Computed values

[HISS+SOC] Ca₂AuO₂Br (112̄0) (space group R3̄m, rhombohedral), d_slab = 3.8 Å: ionization energy = 5.29 eV